According to Boltzmann transport at a constant relaxation time (r2SCAN's bands fitted to HSE06's, with spin-orbit coupling), InGa2Te3 in C2/m (temperature: 900, bands: hse06, doping: 19) has a CRTA Seebeck coefficient α at 900 K for 10¹⁹ cm⁻³ electron doping of -427 μV/K, an electron inertial (conductivity) effective mass at 900 K for n = 10¹⁹ cm⁻³ of 0.49 m_0, an electron Fermi-surface complexity factor (carrier density 10¹⁹ cm⁻³, T = 900 K) of 2.6, a power factor S²σ at optimal electron doping at 900 K for a relaxation time of 10 fs of 47.4 μW/(cm K²), a maximum n-type power factor along the best axis at 900 K (τ = 10 fs) of 70.2 μW/(cm K²) and an n-type PF_best/PF_worst at 900 K and the optimal doping for the best axis of 2.7.

According to Boltzmann transport at a constant relaxation time (r2SCAN's bands fitted to HSE06's, with spin-orbit coupling), Zn4(P2S6)3 in C2/m (temperature: 900, bands: hse06, doping: 19) has a CRTA Seebeck coefficient α at 900 K for 10¹⁹ cm⁻³ electron doping of -486 μV/K, an electron inertial (conductivity) effective mass at 900 K for n = 10¹⁹ cm⁻³ of 4.57 m_0, an electron Fermi-surface complexity factor (carrier density 10¹⁹ cm⁻³, T = 900 K) of 0.2, a power factor S²σ at optimal electron doping at 900 K for a relaxation time of 10 fs of 5.9 μW/(cm K²), a maximum n-type power factor along the best axis at 900 K (τ = 10 fs) of 11.2 μW/(cm K²) and an n-type PF_best/PF_worst at 900 K and the optimal doping for the best axis of 8.9.